Crystal; System; Method; Zero-point vibrational energy [eV]
gaseous Ru(MeCp)(NH2); name: amido(methylcyclopentadienyl)ruthenium; ωB97X-D3(BJ); 3.771
gaseous Rh(Me-amd)2; name: bis(N,N'-dimethylacetamidinato)rhodium; ωB97X-D3(BJ); 7.165
gaseous GaMe2(NSi2H6)⁺; doublet, cation of: (disilylamido)dimethylgallium; ωB97X-D3(BJ); 3.485
gaseous MeCp⁻; singlet, anion of: methylcyclopentadienyl radical; ωB97X-D3(BJ); 2.915